Computed values

Crystal, Symmetry, Case, Functional, Remark, Result
OH-terminated α-cristobalite SiO2(101) bearing 4.9 single Si–OH groups per square nanometer, -, "C atom (in C10H10LaO3; bonded to H, 2 C and La; C-C 1.42 to 1.51 Å, C-La 2.68 Å) of the adsorbed product of the step O-La(C5H5)2* + O3 → O-La(C5H5)(C5H5O3)* (earlier: LaCp3 binds at O-H and loses Cp as CpH), coverage = 0.61/nm2", HSE06 ΔSCF on r2SCAN+rVV10 geometries, "its lab check passed, but had no case like this; the product may have lower forms", "C 1s core-level binding energy (CLBE, from the surface's pre-adsorption vacuum level, aligned to one measured peak) 288.52 eV"
Cl-modified Si(100) (10.2 Cl nm⁻² added to the bare p(2×2) buckled-dimer reconstruction), -, "one impact of a neutral 15 eV Ar atom, perpendicular incidence, target point 0.1 Å from the highest Si, line 1.85 Å from Cl lying 1.0 Å above the top and 0.10 Å from Si lying at the top, substrate at 0 K, snapshot at the projectile's force maximum", PBEsol on r2SCAN geometries, "not checked against measurements; one trajectory, not a mean", E_pot relative to the resting slab plus the isolated projectile 8.57 eV
2H-WS2 (P63/mmc) with Tc on 4.17% of the W sites (7.7×10²⁰ cm⁻³), -, "bulk layered crystal, periodic array of neutral dopants, at the undoped r2SCAN+rVV10 lattice, site symmetry mm2, no spin-orbit coupling", LAK on r2SCAN+rVV10 geometries, "not checked against measurements; another form is close in energy, and other methods may prefer it", "calculated mean energy of the majority-spin Tc d level in the gap relative to the VBM 0.62 eV; calculated bottom edge of the Tc d level (majority spin) in the gap relative to the VBM 0.46 eV; calculated top of the majority-spin Tc d impurity band in the band gap, measured from the valence band maximum 0.69 eV; occupation of the Tc d level in the gap, majority spin 100 %; Tc-projected weight of the spin-majority Tc d gap state 33 %"
amorphous InGaZnO_x (In/Ga/Zn molar ratio 2/3/1), -, "Ga atom (neighbours O at 1.80, 1.89 and 1.92 Å; H at 1.59 and 2.01 Å; nearest metal Ga at 2.91 Å; 1.59 Å from the defect) at an O vacancy holding two H (charge 0; as two H on metals; the missing O was bonded to 2 In and 1 Ga; nearest metals Ga at 1.8 Å, In at 2.1 Å, In at 2.5 Å, Ga at 3.0 Å and Zn at 3.0 Å)", r2SCAN ΔSCF, not checked against measurements; a learned potential made the glass, core-electron binding energy shift ΔCEBE of Ga 2p from the Ga mean in the defect-free film 0.10 eV
Os-Al compound OsAl, "Pm-3m, #221", "isolated [111] nanowire with a diameter of 0.45 nm, made, 6 atoms per unit cell, composition Al3Os3", RPBE on rescaled r2SCAN geometries, not checked against measurements, E − E_bulk per atom at 0 K 1.703 eV/atom; (E − E_bulk)/A at 0 K (A the nominal surface area) 2.20 J/m²
"indium zinc oxide (amorphous, 1 In per 2 Zn)", -, "O atom (bonded to 4 Zn; 3.82 Å from the defect) at interstitial H (charge -1; as a hydroxyl; nearest metals Zn at 2.2 Å, Zn at 2.5 Å, Zn at 2.6 Å, In at 2.8 Å and In at 2.9 Å)", r2SCAN, "not checked against measurements; a learned potential made the glass; it may ionize in a larger cell; metals trap two of the electrons, and in HSE06 such forms are almost never as stable as charge +1; without the cell's charged background, about 0.2 eV higher per unit of positive charge; with the core hole its sign may differ", "O 1s binding energy shift in the initial-state approximation, relative to the O mean in the pristine film 0.09 eV; initial-state O 1s core-level binding energy shift relative to the same atom in the defect-free structure 0.04 eV"
interstitial H in amorphous In2O3 (in cells of 150 atoms), -, S4 (150-atom structural model), r2SCAN + transition-state theory, "a learned potential made the glass; the activation energy is too high, to judge by measurements on In-Ga-Zn oxides", log₁₀(D / cm² s⁻¹) in charge state +1 at 100 °C -17.4; log₁₀(D / cm² s⁻¹) in charge state +1 at 200 °C -14.1; log₁₀(D / cm² s⁻¹) in charge state +1 at 300 °C -11.9; log₁₀(D / cm² s⁻¹) in charge state +1 at 400 °C -10.4
reaction Sc(CH3C(O)CHC(CH2)O)* → Sc* + CH3C(O)CHC(CH2)O* on Sc/Si-terminated ScSi(010) (axes c < a < b), -, -, RPBE//rev-vdW-DF2, this method puts whole depositions too far uphill, ΔE_rxn (species adsorbed separately) 1.14 eV
amorphous InGaZnO_x (In/Ga/Zn molar ratio 1/4/1), -, "O atom (bonded to 2 Ga and 1 Zn; 3.40 Å from the defect) at an O vacancy (charge 0; the missing O was bonded to 1 Ga and 2 Zn; nearest metals Zn at 1.5 Å, Ga at 1.7 Å, Zn at 1.9 Å, Ga at 3.2 Å and In at 3.6 Å)", LAK on r2SCAN geometries, such values missed their lab check; a learned potential made the glass; includes a lasting rearrangement of the glass, C_Q(¹⁷O) 5.44 MHz
reaction Ru(acac)3* → Ru(CH3C(O)CC(CH3)O)(acac)2* + H* on Al-terminated RuAl(100) precovered with 1.9 CH3CH(CH2)CH3 per nm², -, "1.61 nm² cell, acac: acetylacetonate", r2SCAN+rVV10//rev-vdW-DF2, the same calculation in rev-vdW-DF2 missed its lab check on clean surfaces' barriers; any barrier to entering the layer is left out, apparent activation energy relative to the gas-phase reactant -1.26 eV
monoclinic zirconia, "P2_1/c, #14", "platinum-for-zirconium substitution (PtZr), charge -1, spin 1/2, about C1 symmetry, nucleus: O with 1 Pt at 2.15 Å and 3 Zr at 2.16 to 2.39 Å, 2.15 Å from the atom with the most spin", r2SCAN on HSE06 geometries, this charge is never the stable one; in a test radical the isotropic part was over 25% off the all-electron value, Fermi contact hyperfine coupling a_iso of ¹⁷O -10.2 MHz; A_dip(¹⁷O) (A∥ = A_iso + 2A_dip) -2.04 MHz
Co, P63/mmc, "free-standing 0.79 nm thick (0001) film, 4 atomic layers, with 9.6 O atoms/nm² adsorbed in an ordered layer on the top face", PBEsol, -, O height above the topmost atom of the film 1.05 Å; smallest O adatom–Co nearest-neighbour separation 1.80 Å
gas-phase reaction InMe2(GeH3) → InMe2 + GeH3, -, -, a collision-limit estimate on CCSD(T)//PBE0-D3(BJ), not checked against measurements, log10 of the upper limit to the high-pressure-limit rate constant (s⁻¹) at 200 °C -10.9; log10 of the upper limit to the high-pressure-limit rate constant (s⁻¹) at 300 °C -5.9; log10 of the upper limit to the high-pressure-limit rate constant (s⁻¹) at 400 °C -2.4
beta-gallium oxide, -, "cadmium-for-gallium substitution (CdGa), charge +1, spin 1, on the Ga site with 6 O at a mean 2.00 Å, about Cs symmetry, nucleus: O with 2 Ga at 1.83 Å and 1 Cd at 2.06 Å, 3.14 Å from the atom with the most spin", HSE06, -, Fermi contact hyperfine coupling a_iso of ¹⁷O -22.6 MHz; A_dip(¹⁷O) (A∥ = A_iso + 2A_dip) -13.1 MHz; quadrupolar coupling constant χ of oxygen-17 7.99 MHz; quadrupolar asymmetry parameter ηQ 0.37; atomic spin population (Voronoi partitioning) 0.154 electrons; s-orbital spin population in the atom's PAW sphere 0.007 electrons
"Ga(OH)2(H2O)-PH2 + H2O2 reaction in water (Ga–P bond oxidation, cluster model of GaP)", -, "reactants plus 3 explicit H2O, etchant conc. 1 M, multistep oxidative route", r2SCAN-D4/SMD//B3LYP-D4, this method missed its lab check; includes the metal's uptake of water; the metal may hold too few waters, "ΔG‡(TS1) relative to separated reactants (Ga–O formation + 2 H transfers, 25 °C) 13.6 kJ/mol; free energy of intermediate 1 (bond not yet cleaved, new ligand other than water bound to the metal) at 25 °C with respect to the separated reactants -9.5 kJ/mol; G(TS2) − G(separated reactants) for H transfer at 25 °C 43.5 kJ/mol; Gibbs energy of the 2nd intermediate with respect to the infinitely separated reactants at 25 °C (bond retained, new group other than water coordinated to the metal) 7.4 kJ/mol; Gibbs energy of the third transition state relative to the separated reactants (P-O forming, Ga-P breaking, O-O breaking and H transfer, 25 °C) 37.8 kJ/mol"
surface-fluorinated monoclinic HfO2(-111) (F coverage: 18.3 atoms/nm²), -, "top Hf atom (originally bonded to 6 F; already out on the surface, 6.3 Å from its lattice site) carrying 4 C2H5 (the surface has 4 F fewer), rebuilt surface structure, A_cell = 1.31 nm²", r2SCAN+rVV10, "includes a rearrangement of the surface; the surface has many rebuilt forms, and lower ones may exist; the surface is metastable, as it has a lower form", "Bader charge of the Hf atom 2.28 e; total Bader charge on the ligands -1.92 e; Δz(Hf), outward positive 0.20 Å; smallest bond length linking the hafnium atom to the surface 2.09 Å; number of remaining Hf–surface bonds 1"